Crystal  Case  Method  Remark  Result
Mo_ad on the Se-terminated surface of free-standing monolayer MoSSe (Janus 2H)  -  HSE06 hybrid DFT  the same atoms are lower as another defect; such sites, shapes and spins missed their lab check  net spin moment (charge +1) 5 μB; net spin moment (charge 0) 6 μB; net spin moment (charge -1) 3 μB
near-interfacial V_O in an amorphous SiO2/InGaZnO4 bilayer, both layers amorphous  1.2 Å into the amorphous InGaZnO4 from interface 2, at a site bonded to 3 In  HSE06 hybrid DFT  one site in one model  net spin moment (charge state -2) 0.00 μB; shortest distance across the vacancy, In-In (charge state -2) 2.90 Å
C_Se defect in freestanding single-layer 2H-WSe2 at +4% biaxial strain  -  HSE06 hybrid DFT  such sites, shapes and spins missed their lab check  net spin moment (charge 0) 0.0 μB; distance from the C atom to its nearest neighbour, W (charge 0) 2.05 Å; Bader charge of the C atom (charge 0) -1.09 e; net spin moment (charge -1) 1 μB; distance from the C atom to its nearest neighbour, W (charge -1) 2.05 Å; Bader charge of the C atom (charge -1) -1.16 e
interstitial Li atom in hydrogenated amorphous silicon containing 10 at.% hydrogen  charge +1, mean over cells  r2SCAN meta-GGA  a learned potential made the glass; a saddle is unconfirmed  net spin moment (at the transition state of migration) 0 μB; distance from Li to its nearest atom (at the transition state of migration) 2.13 Å; strain energy of the glass (at the transition state of migration) -0.05 eV
one HF molecule on free-standing pristine monolayer 1H-MoS2  in its physisorption well  r2SCAN+rVV10  -  net spin moment 0.00 μB
a Si dangling bond (backed by three Si) near the interface of HfSiO4 on Si(001)  0.7 Å into the Si from interface 1, the upper (001) face of Si against HfSiO4  HSE06 hybrid DFT  one site in one model  net spin moment (charge state -1) 0.00 μB; length of the Si atom's shortest bond, to Si (charge state -1) 2.355 Å; intrinsic atomic orbital (IAO) charge of the Si atom (charge state -1) -0.29 e
single oxygen vacancy with an added NH unit near the amorphous Al2O3/amorphous InGaZn4O7 heterointerface  0.2 Å into the amorphous Al2O3 from interface 1  HSE06 hybrid DFT  one site in one model  net spin moment (charge state 0) 0.00 μB
near-interfacial V_O in an amorphous HfO2/InGaZn4O7 bilayer, both layers amorphous  4.3 Å into the amorphous HfO2 from interface 2, at a site bonded to 4 Hf  HSE06 hybrid DFT  one site in one model  net spin moment (charge state +2) 0.00 μB; shortest distance across the vacancy, Hf-Hf (charge state +2) 3.22 Å
In-site W with added H close to the a-HfO2/a-In3GaZn2O8 interface  1.3 Å into the amorphous In3GaZn2O8 from interface 1  HSE06 hybrid DFT  one site in one model; its depth differs with its charge  net spin moment (charge state +3) 1 μB; largest Hirshfeld spin of one atom, on W (charge state +3) 0.73 μB
O vacancy with 2 N in place of 2 O beside it near the interface of amorphous Al2O3 on amorphous InGa3Zn2O8  0.7 Å into the amorphous Al2O3 from interface 1  HSE06 hybrid DFT  one site in one model  net spin moment (charge state +2) 0.00 μB
P substitutional at the Se site of freestanding single-layer 1T-HfSe2  -  HSE06 hybrid DFT  such sites, shapes and spins missed their lab check  net spin moment (charge +2) 1 μB; distance from the P atom to its nearest neighbour, Se (charge +2) 2.37 Å; Bader charge of the P atom (charge +2) -0.58 e; net spin moment (charge +1) 0.0 μB; distance from the P atom to its nearest neighbour, Se (charge +1) 2.42 Å; Bader charge of the P atom (charge +1) -0.83 e
Li atom at an interstitial site inside a suspended 2H-MoTe2 monolayer  -  HSE06 hybrid DFT  the same atoms are lower as another defect; the spin is unsure; such sites, shapes and spins missed their lab check  net spin moment (charge +1) 2 μB; net spin moment (charge -1) 2 μB
Ni adatom on freestanding monolayer 1T-ZrS2  -  HSE06 hybrid DFT  such sites, shapes and spins missed their lab check  net spin moment (charge +2) 2 μB; distance from the Ni atom to its nearest neighbour, S (charge +2) 2.24 Å; height of the Ni atom above the sheet's outer atomic plane (charge +2) 1.01 Å; Bader charge of the Ni atom (charge +2) 0.91 e; net spin moment (charge +1) 1 μB; distance from the Ni atom to its nearest neighbour, S (charge +1) 2.22 Å
N on S's site beside a vacancy of S across the layer in free-standing monolayer 2H-WS2  -  HSE06 hybrid DFT  such sites, shapes and spins missed their lab check  net spin moment (charge -1) 0.0 μB; distance from the N atom to its nearest neighbour, W (charge -1) 2.01 Å; Bader charge of the N atom (charge -1) -1.33 e
O vacancy decorated with 2 H atoms near the amorphous Al2O3/amorphous InGaZnO4 interface  1.6 Å into the amorphous InGaZnO4 from interface 2  HSE06 hybrid DFT  one site in one model  net spin moment (charge state +2) 0.00 μB
O vacancy–N complex near the amorphous Al2O3/bixbyite In2O3(001) interface  7.3 Å into the bixbyite In2O3 from interface 1  HSE06 hybrid DFT  one site in one model  net spin moment (charge state -1) 0.00 μB; length of the N atom's shortest bond, to In (charge state -1) 2.088 Å; intrinsic atomic orbital (IAO) charge of the N atom (charge state -1) -0.96 e
S on O's site near the interface of amorphous Al2O3 on monolayer MoS2  1.0 Å into the amorphous Al2O3 from interface 1, at a site bonded to 3 Al  HSE06+D3(BJ)  one site in one model  net spin moment (charge state +2) 0.00 μB; length of the S atom's shortest bond, to S (charge state +2) 2.02 Å; intrinsic atomic orbital (IAO) charge of the S atom (charge state +2) -0.21 e
interstitial H at the interfaces of SiO2 with both polar surfaces of 4H-SiC  1.5 Å into the amorphous SiO2 from interface 2, the C face, (000-1), of 4H-SiC against SiO2, bonded to 2 O at charge +1, bonded to 1 O at charge -1  HSE06 hybrid DFT  one site in one model; the H stays a proton, with its electrons on the stack's own atoms  net spin moment (charge state 0) 1 μB; length of the H atom's shortest bond, to O (charge state 0) 0.972 Å; intrinsic atomic orbital (IAO) charge of the H atom (charge state 0) 0.39 e; largest Hirshfeld spin of one atom, on C (charge state 0) 0.56 μB
SiO2 on Si(001) (model 3)  Si dangling bond (backed by three Si, a centre of the Pb family) with N in place of the Si near the interface, 0.9 Å into the Si from interface 1  HSE06 hybrid DFT  one site in one model  net spin moment (charge state 0) 0.00 μB; length of the N atom's shortest bond, to Si (charge state 0) 1.761 Å; intrinsic atomic orbital (IAO) charge of the N atom (charge state 0) -1.01 e
interstitial hydrogen near the interface between Si3N4 and Si(001)  1.3 Å into the amorphous Si3N4 from interface 2, bonded to 1 N at charge +1, bonded to 1 Si at charge -1  HSE06 hybrid DFT  one site in one model  net spin moment (charge state +1) 0.00 μB; length of the H atom's shortest bond, to N (charge state +1) 1.012 Å; intrinsic atomic orbital (IAO) charge of the H atom (charge state +1) 0.32 e
an adatom of P on free-standing monolayer 2H-MoSe2  -  HSE06 hybrid DFT  the same atoms are lower as another defect; such sites, shapes and spins missed their lab check  net spin moment (charge +1) 2 μB; distance from the P atom to its nearest neighbour, Se (charge +1) 2.23 Å; height of the P atom above the sheet's outer atomic plane (charge +1) 2.15 Å; Bader charge of the P atom (charge +1) 0.35 e; net spin moment (charge 0) 1 μB; distance from the P atom to its nearest neighbour, Se (charge 0) 2.17 Å
V_O near the m-HfO2(001)/a-SiO2 interface  1.5 Å into the monoclinic HfO2 from interface 1, at a site bonded to 3 Hf  HSE06 hybrid DFT  one site in one model  net spin moment (charge state +1) 1 μB; shortest distance across the vacancy, Hf-Hf (charge state +1) 3.50 Å; largest Hirshfeld spin of one atom, on Hf (charge state +1) 0.35 μB
interstitial H in the near-interface region of the Al2O3/GaN(0001) system  4.6 Å into the amorphous Al2O3 from interface 2, the N face, (000-1), of GaN against Al2O3, bonded to 1 O at charge +1, bonded to 1 Al at charge -1  HSE06 hybrid DFT  one site in one model  net spin moment (charge state -1) 0.00 μB; length of the H atom's shortest bond, to Al (charge state -1) 1.799 Å; intrinsic atomic orbital (IAO) charge of the H atom (charge state -1) -0.29 e
an O vacancy with added N near the interface of amorphous HfO2 on amorphous InGa3Zn2O8  0.2 Å into the amorphous HfO2 from interface 1  HSE06 hybrid DFT  one site in one model  net spin moment (charge state -1) 0.00 μB; length of the N atom's shortest bond, to Zn (charge state -1) 1.917 Å; intrinsic atomic orbital (IAO) charge of the N atom (charge state -1) -1.14 e
dangling bond on an As atom bonded to one Al, one Ga and one In, near the interface of Al2O3 with As-terminated In0.5Ga0.5As(001)  0.8 Å into the In0.5Ga0.5As from interface 2, the lower As-terminated (001) face of In0.5Ga0.5As against Al2O3  HSE06 hybrid DFT  one site in one model; the carrier is trapped on other atoms nearby  net spin moment (charge state 0) 1 μB; length of the As atom's shortest bond, to Ga (charge state 0) 2.492 Å; intrinsic atomic orbital (IAO) charge of the As atom (charge state 0) -0.24 e; largest Hirshfeld spin of one atom, on As (charge state 0) 0.45 μB
Si dangling bond (backed by three N) near the interface of SiO2 on Si3N4  6.8 Å into the amorphous Si3N4 from interface 1  HSE06 hybrid DFT  one site in one model  net spin moment (charge state +1) 0.00 μB; length of the Si atom's shortest bond, to N (charge state +1) 1.683 Å; intrinsic atomic orbital (IAO) charge of the Si atom (charge state +1) 1.48 e
single Br atom on a freestanding 1H-WS2 monolayer with one S vacancy in the top surface  where it lands from below  RPBE-D3(0) on r2SCAN+rVV10 geometries  -  net spin moment 1 μB
F on N's site in free-standing monolayer h-BN  -  HSE06 hybrid DFT  such sites, shapes and spins missed their lab check  net spin moment (charge 0) 0.0 μB; distance from the F atom to its nearest neighbour, B (charge 0) 1.34 Å; Bader charge of the F atom (charge 0) -0.87 e; net spin moment (charge -1) 1 μB; distance from the F atom to its nearest neighbour, B (charge -1) 1.34 Å; Bader charge of the F atom (charge -1) -0.88 e
isolated O atom on suspended monolayer h-BN with one N monovacancy  the relaxed defect's two sides differ, and one is called the upper, where it lands from above  rev-vdW-DF2 on r2SCAN+rVV10 geometries  -  net spin moment 1 μB
a Ge dangling bond (backed by three O) with P in place of the Ge near the interface of nitrided GeO2 on Ge(001)  5.1 Å into the amorphous GeO2 from interface 1  HSE06 hybrid DFT  one site in one model  net spin moment (charge state 0) 0.00 μB; length of the P atom's shortest bond, to O (charge state 0) 1.596 Å; intrinsic atomic orbital (IAO) charge of the P atom (charge state 0) 1.29 e
single B atom on a pristine freestanding h-BN monolayer  at the transition state for passing through  HSE06-D3(BJ) on r2SCAN+rVV10 geometries  bonds of the sheet break open; changing places with one of the sheet's atoms may be far easier  net spin moment 1 μB; calculated gap between the filled and empty levels at Γ (in a periodic sheet of 72 atoms) 1.68 eV
an S vacancy near the interface of amorphous HfO2 on monolayer MoS2  1.5 Å into the monolayer MoS2 from interface 2, at a site bonded to 3 Mo  HSE06+D3(BJ)  one site in one model  net spin moment (charge state +1) 1 μB; shortest distance across the vacancy, Mo-Mo (charge state +1) 3.18 Å; largest Hirshfeld spin of one atom, on Mo (charge state +1) 0.25 μB